Computed values

Crystal; Space group; Functional; Shear modulus [GPa]; Young's modulus [GPa]
GdCo3Si2; P6/mmm; DFT (r2SCAN); 114; 282